Simulation summary

spinel cadmium indium oxide (Fd-3m), neutral vacancy on the O sublattice (V_O), supercell size: 28 atoms, reference: pure elements / PBE+D3(BJ) (remark: doubtful: it includes the strain energy of another functional's geometry) / formation enthalpy 3.7 eV
orthorhombic Al3As2GaSb2 (Amm2), neutral Sb antisite on the Al site (Sb_Al) (site 2 of 2), supercell size: 32 atoms, reference: pure elements / PBE (remark: doubtful: it includes the strain energy of another functional's geometry) / formation enthalpy 2.3 eV
monoclinic Al2GaInN4 (Cm), neutral interstitial Ga (Ga_i), supercell size: 32 atoms, reference: pure elements / SevenNet-0+D3(BJ) (machine-learned potential) / formation enthalpy 5.4 eV
trigonal Pd2Rh (P-3m1), neutral Rh antisite on the Pd site (Rh_Pd), 27-atom host supercell, Pd-rich regime / r2SCAN+SOC (remark: doubtful: it includes the strain energy of another functional's geometry) / formation enthalpy -0.1 eV
ScAl3C3 (P63/mmc), neutral O interstitial, 42-atom cell, from the pure elements / r2SCAN (remark: doubtful: it includes the strain energy of another functional's geometry) / formation enthalpy 0.9 eV
orthorhombic aluminium arsenide (AlAs) (Imm2), neutral interstitial Al (Al_i), 32-atom supercell at -1.6% equibiaxial strain parallel to (110), Al-rich growth conditions / MACE-MPA-0 (machine-learned potential) / formation enthalpy 1.9 eV
orthorhombic Si2TaTi (Cmmm), neutral vacancy on the Ta sublattice (V_Ta), supercell size: 32 atoms, reference: pure elements / SevenNet-l3i5 (machine-learned potential) (remark: doubtful: it relaxed to a cell whose proportions differ from the given one's by over 8%) / formation enthalpy 0.2 eV
Sn2S2SeTe (P1), neutral Se vacancy (site 1 of 2), 24-atom cell, from the pure elements / PET-MAD-S 1.6 (machine-learned potential) (remark: doubtful: it includes the strain energy of another functional's geometry) / formation enthalpy 1.4 eV
orthorhombic O4SiSn (Cmmm), neutral Sn antisite on the Si site (Sn_Si), +1% equibiaxial strain parallel to (001) ({001} of the underlying tetragonal lattice), 24-atom simulation cell, pure elements as reservoirs / RPBE (remark: doubtful: it includes the strain energy of another functional's geometry) / formation enthalpy 4.3 eV
tetragonal AlN2Sc (P-4m2), neutral vacancy on the Al sublattice (V_Al), supercell size: 32 atoms, reference: pure elements / MACE-MPA-0 (machine-learned potential) / formation enthalpy 6.7 eV
trigonal CGe3 (P3m1), neutral vacancy on the Ge sublattice (V_Ge) (site 6 of 6), 32-atom host supercell, C-rich regime / r2SCAN (remark: doubtful: it includes the strain energy of another functional's geometry) / formation enthalpy 0.9 eV
trigonal CdHgSeTe (P3m1), neutral vacancy on the Hg sublattice (V_Hg), supercell size: 36 atoms, reference: pure elements / PBE+D4 (remark: doubtful: it includes the strain energy of another functional's geometry) / formation enthalpy 1.9 eV